## Y4ZnS3 (I4/mmm)
r²SCAN, from the optical spectrum results
intraband plasma frequency: 2.52 eV

## Na4AgAu (I422), (101) surface
DFT (r2SCAN) results
E_surf: 0.4 J m-2